According to r2SCAN + SOC, Co2Pt9Zn in P4/mmm has a Co orbital magnetic moment (spin quantization axis along c) of 0.066 Bohr magnetons and a Co orbital moment for magnetization along [110] of 0.067 Bohr magnetons. According to r2SCAN, BaLa2 in I4/mmm has a La–La nearest-neighbor distance of 3.71 Å and a Ba–Ba nearest-neighbor distance of 3.91 Å.